Formula  Space group  System  Functional  Remark  Result
zirconia (ZrO2)  No. 29  C_O, at the 4a Wyckoff position with 3 Zr + 1 O neighbours, average distance 2.23 Å  DD-RSH-CAM  -  distance from the C atom to its nearest neighbour, O (charge 0) 1.51 Å; displacement of the C atom from the lattice site (charge 0) 0.57 Å; distance from the C atom to its nearest neighbour, Zr (charge -2) 2.08 Å; displacement of the C atom from the lattice site (charge -2) 0.45 Å
hafnium oxide (HfO2)  No. 137  C_Hf  DD-RSH-CAM  this charge state isn't settled  distance from the C atom to its nearest neighbour, O (charge -2) 1.32 Å; displacement of the C atom from the lattice site (charge -2) 0.73 Å; distance from the C atom to its nearest neighbour, O (charge -3) 1.44 Å; displacement of the C atom from the lattice site (charge -3) 0.75 Å
α-Al2O3  R-3c  C on O's site  r2SCAN  -  distance from the C atom to its nearest neighbour, O (charge +4) 1.33 Å; displacement of the C atom from the lattice site (charge +4) 1.37 Å
ordered Hf0.5Zr0.5O2  No. 2  C_O, ordered alloy, host site 2i (neighbors: 1 × Hf, 2 × Zr, 1 × O, ⟨d⟩ = 2.20 Å)  r2SCAN  -  distance from the C atom to its nearest neighbour, O (charge +6) 1.28 Å; displacement of the C atom from the lattice site (charge +6) 2.43 Å; distance from the C atom to its nearest neighbour, O (charge +4) 1.30 Å; displacement of the C atom from the lattice site (charge +4) 1.20 Å
PZT 50/50 (Pb2ZrTiO6)  No. 160  C_Pb, lattice site of multiplicity 3 and Wyckoff letter a, bonded to 9 O, bond lengths averaging 2.77 Å  r2SCAN  this charge state isn't settled  distance from the C atom to its nearest neighbour, O (charge +2) 1.28 Å; displacement of the C atom from the lattice site (charge +2) 1.57 Å; distance from the C atom to its nearest neighbour, O (charge 0) 1.31 Å; displacement of the C atom from the lattice site (charge 0) 1.63 Å; distance from the C atom to its nearest neighbour, O (charge -3) 1.38 Å; displacement of the C atom from the lattice site (charge -3) 2.36 Å
tetragonal germanium dioxide  -  C_i  r2SCAN  -  distance from the C atom to its nearest neighbour, O (charge +4) 1.29 Å; distance from the C atom to its nearest neighbour, O (charge +2) 1.42 Å; distance from the C atom to its nearest neighbour, O (charge 0) 1.22 Å
B-tantalum pentoxide  -  C_Ta  DD-RSH-CAM  this charge state isn't settled  distance from the C atom to its nearest neighbour, O (charge +3) 1.26 Å; displacement of the C atom from the lattice site (charge +3) 1.44 Å; distance from the C atom to its nearest neighbour, O (charge +2) 1.26 Å; displacement of the C atom from the lattice site (charge +2) 1.45 Å; distance from the C atom to its nearest neighbour, O (charge -1) 1.24 Å; displacement of the C atom from the lattice site (charge -1) 1.16 Å
bixbyite dysprosium oxide  -  C_O  r2SCAN  -  distance from the C atom to its nearest neighbour, O (charge +4) 1.31 Å; displacement of the C atom from the lattice site (charge +4) 2.23 Å; distance from the C atom to its nearest neighbour, O (charge +3) 1.40 Å; displacement of the C atom from the lattice site (charge +3) 2.18 Å; distance from the C atom to its nearest neighbour, O (charge +2) 1.34 Å; displacement of the C atom from the lattice site (charge +2) 1.23 Å
YAG (YAG)  -  C_Y  DD-RSH-CAM  -  distance from the C atom to its nearest neighbour, O (charge -2) 1.26 Å; displacement of the C atom from the lattice site (charge -2) 1.21 Å; distance from the C atom to its nearest neighbour, O (charge -3) 1.40 Å; displacement of the C atom from the lattice site (charge -3) 1.26 Å
ordered inverse spinel zinc orthostannate  No. 91  C_Zn, lattice site of multiplicity 4 and Wyckoff letter a, bonded to 6 O, bond lengths averaging 2.13 Å  r2SCAN  this charge state isn't settled  distance from the C atom to its nearest neighbour, O (charge +1) 1.27 Å; displacement of the C atom from the lattice site (charge +1) 1.14 Å
cubic scandium oxide  -  C_O  HSE06  this charge state isn't settled  distance from the C atom to its nearest neighbour, O (charge +1) 1.43 Å; displacement of the C atom from the lattice site (charge +1) 0.78 Å; distance from the C atom to its nearest neighbour, Sc (charge -1) 2.11 Å; displacement of the C atom from the lattice site (charge -1) 0.11 Å; distance from the C atom to its nearest neighbour, Sc (charge -2) 2.04 Å; displacement of the C atom from the lattice site (charge -2) 0.07 Å
tetragonal PbTiO3  P4mm  C on Pb's site  HSE06  this charge state isn't settled  distance from the C atom to its nearest neighbour, O (charge +2) 1.27 Å; displacement of the C atom from the lattice site (charge +2) 1.53 Å; distance from the C atom to its nearest neighbour, O (charge -2) 1.25 Å; displacement of the C atom from the lattice site (charge -2) 2.47 Å